3C-SiC [F-43m], Fe on Si's site, charge +1, 1 unpaired electron, no free-carrier scattering by r2SCAN + T-matrix and Boltzmann transport (remark: this method missed its lab check on dopants that give free carriers; the defect's scattering is probably a little low; leaves out scattering by the defect's spin or reorientation; may not be converged in the phonon mesh) => phonon thermal conductivity at 300 K and a defect density of 1 × 10¹⁷ cm⁻³ 504 W/m·K, lattice thermal conductivity at 300 K for a defect concentration of 1 × 10¹⁸ cm⁻³ 494 W/m·K, phononic thermal conductivity at 300 K with 1 × 10¹⁹ defects per cubic centimetre 431 W/m·K, k$_{ph}$ (300 K, defect conc. 1e20 cm⁻³) 272 W/m·K, 300 K lattice thermal conductivity at a defect density of 1E21 cm-3 131 W/m·K